Calculated properties

crystal; symmetry; system; measured; method; bulk modulus [GPa]
CrTi2HfN4; Cmmm; -; -; PET-OMat-S (machine-learned potential); 264
CdLi₂S₂Se₂Si; Pm, No. 6; -; -; SevenNet-l3i5 (machine-learned potential); 36
Al₅Co₂Ta; I4/mmm, No. 139; -; -; r²SCAN; 161
Cu₂HfMgTe₄; I4̄2m, No. 121; -; -; PET-OMat-S+D3(BJ) (machine-learned potential); 52
TiAgCuAl; F-43m; -; -; r²SCAN; 137
Al₆CoLa; P4/mmm, No. 123; with the lattice vectors of LaCoGa₆; -; HSE06; 101
Al; R3̄m, No. 166; -; Al (Fm-3m): bulk modulus = 70 GPa; r²SCAN; 90
In₂Mn₇O₆; C2/m, No. 12; -; -; PET-OMat-S (machine-learned potential); 61